{"compound": "Ti5As2", "space_group": "Pnma", "method": "r2SCAN+rVV10", "formation energy [eV per atom]": -0.81}
{"compound": "ordered ScSn0.5Ge0.5", "space_group": "Imma", "method": "r2SCAN", "formation energy [eV per atom]": -0.72}